First-principles data

DD-PBE0 on HSE06 geometries predicts that K on Ga's site in beta-Ga2O3 (C2/m) (charge +2, spin 2, on the Ga site with 4 O at a mean 1.84 Å, about C1 symmetry, nucleus: O with 2 Ga at 1.87 to 1.96 Å and 1 K at 2.36 Å, 3.69 Å from the atom with the most spin) (remark: a lower, rearranged state exists; the ground state is unsure) has an isotropic ¹⁷O HFCC of -15.3 MHz, an anisotropic part b of the ¹⁷O hyperfine interaction (A∥ = a_iso + 2b) of -31.3 MHz, a ¹⁷O C_Q of -13.2 MHz and a site spin magnetisation (Voronoi-cell integration) of 0.824 electrons.
HSE gives Rh_Hf in monoclinic HfO2 (charge -2, spin 1/2, about C1 symmetry, nucleus: O with 3 Hf at 2.07 to 2.12 Å, 2.81 Å from the atom with the most spin) an isotropic ¹⁷O HFCC of -3.45 MHz, an anisotropic part b of the ¹⁷O hyperfine interaction (A∥ = a_iso + 2b) of -1.08 MHz, a ¹⁷O C_Q of 2.31 MHz, an asymmetry parameter of the electric-field-gradient (EFG) tensor of 0.36, a site spin magnetisation (Voronoi-cell integration) of 0.006 electrons and a l = 1 component of the spin population in the atom's PAW sphere of 0.003 electrons.
PBEsol on HSE06 geometries predicts that the (Sc_Hf–La_Hf) defect complex in ordered Hf0.5Zr0.5O2 (Pc, #7) (polar orthorhombic phase, Hf and Zr in alternate (001) planes, charge -1, spin 1/2, about C1 symmetry, nucleus: O with 2 Hf at 2.05 to 2.15 Å and 1 Zr at 2.15 Å, 4.55 Å from the atom with the most spin) (remark: this charge is never the stable one) has an isotropic ¹⁷O HFCC of -3.60 MHz, an anisotropic part b of the ¹⁷O hyperfine interaction (A∥ = a_iso + 2b) of -7.58 MHz, a ¹⁷O C_Q of 1.09 MHz and a site spin magnetisation (Voronoi-cell integration) of 0.048 electrons.
DD-PBE0 on HSE06 geometries predicts that the (Sc_Zr–Cl_O) defect complex in monoclinic ZrO2 (P2_1/c, #14) (charge +1, spin 1/2, on the O site with 3 Zr at a mean 2.09 Å, about C1 symmetry, nucleus: O with 4 Zr at 2.16 to 2.27 Å, 2.82 Å from the atom with the most spin) (remark: this charge is never the stable one) has an isotropic ¹⁷O HFCC of -4.21 MHz, an anisotropic part b of the ¹⁷O hyperfine interaction (A∥ = a_iso + 2b) of -3.85 MHz, a ¹⁷O C_Q of -0.87 MHz and a site spin magnetisation (Voronoi-cell integration) of 0.021 electrons.
PBEsol on HSE06 geometries predicts that the (Li_i–Al_Si) defect complex in quartz (SiO2) (P3_221, #154) (charge -1, spin 1/2, about C1 symmetry, nucleus: O with 2 Si at 1.66 to 1.73 Å and 1 Li at 1.83 Å, 1.73 Å from the atom with the most spin) (remark: this charge is never the stable one) has an isotropic ¹⁷O HFCC of -147 MHz, an anisotropic part b of the ¹⁷O hyperfine interaction (A∥ = a_iso + 2b) of -27.4 MHz and a site spin magnetisation (Voronoi-cell integration) of 0.169 electrons.
r²SCAN on HSE06 geometries predicts that the (Mg_Al–Ga_Al) defect complex in theta-Al2O3 (charge 0, spin 1/2, on the Al site with 4 O at a mean 1.77 Å and the Al site with 6 O at a mean 1.93 Å, about C1 symmetry, nucleus: O with 2 Al at 1.82 to 1.97 Å and 1 Mg at 2.13 Å, with the most spin) (remark: HSE06, which gave the structure, may spread the hole too far; in a test radical the isotropic part was over 25% off the all-electron value) has an isotropic ¹⁷O HFCC of -70.9 MHz and an anisotropic part b of the ¹⁷O hyperfine interaction (A∥ = a_iso + 2b) of -89.0 MHz.
PBEsol on HSE06 geometries gives the (N_O–N_O) defect complex in Mg1 O1 (Fm-3m, #225) (charge -1, spin 1/2, about D2h symmetry, nucleus: O with 6 Mg at 2.08 to 2.14 Å, 3.02 Å from the atom with the most spin, mean of 8 alike) an isotropic ¹⁷O HFCC of -0.41 MHz, an anisotropic part b of the ¹⁷O hyperfine interaction (A∥ = a_iso + 2b) of -1.04 MHz, a ¹⁷O C_Q of 0.19 MHz and a site spin magnetisation (Voronoi-cell integration) of 0.005 electrons.
DD-PBE0 on HSE06 geometries gives the (V_Y–Zr_Y) defect complex in bixbyite Y2O3 (charge -1, spin 1/2, on the Y site with 6 O at a mean 2.28 Å and the Y site with 6 O at a mean 2.28 Å, about C1 symmetry, nucleus: O with 3 Y at 2.28 to 2.40 Å, with the most spin) (remark: this charge is never the stable one) an isotropic ¹⁷O HFCC of -42.1 MHz, an anisotropic part b of the ¹⁷O hyperfine interaction (A∥ = a_iso + 2b) of -128 MHz, a ¹⁷O C_Q of -16.2 MHz and a site spin magnetisation (Voronoi-cell integration) of 0.898 electrons.
DD-PBE0 on HSE06 geometries gives Al on Ge's site next to a vacancy of O in rutile GeO2 (P42/mnm) (charge 0, spin 1/2, about C2v symmetry, nucleus: O with 3 Ge at 1.88 to 1.91 Å, 3.28 Å from the atom with the most spin, mean of 4 alike) (remark: this charge is never the stable one) an isotropic ¹⁷O HFCC of -5.99 MHz, an anisotropic part b of the ¹⁷O hyperfine interaction (A∥ = a_iso + 2b) of -1.23 MHz, a ¹⁷O C_Q of 7.91 MHz and a site spin magnetisation (Voronoi-cell integration) of 0.007 electrons.
PBEsol on HSE06 geometries gives the (Ti_Hf–Al_Si) defect complex in Hf1 O4 Si1 (I4_1/amd, #141) (charge +2, spin 3/2, about C1 symmetry, nucleus: O with 1 Si at 1.66 Å and 1 Hf at 2.11 Å, 3.49 Å from the atom with the most spin) an isotropic ¹⁷O HFCC of -8.92 MHz, an anisotropic part b of the ¹⁷O hyperfine interaction (A∥ = a_iso + 2b) of -24.5 MHz, a ¹⁷O C_Q of -6.53 MHz and a site spin magnetisation (Voronoi-cell integration) of 0.473 electrons.